First-principles data

[GFN1-xTB (tight binding)] SiGe (Pmma), [001] axis strained uniaxially by +2.4%: volume = 23.3 Å³/atom
[GGA-PBE] Mg3ZnO4 (R3m), +2% biaxial strain in the (0001) plane, other dimensions held: mean distance to the nearest neighbour = 2.159 Å, shortest distance from Zn to its first shell of neighbours = 2.175 Å, longest distance from Zn to its first shell of neighbours = 2.185 Å
[PET-OMat-S (machine-learned potential)] CSi5 (I-4m2), shear strain of +2.25% between the [100] and [001] directions: energy relative to the unstrained cell = 2.260 meV/atom, shear stress = 1.887 GPa
[PBE+U] Y2CrNiO6 (P21/c): formation energy = -2.87 eV/atom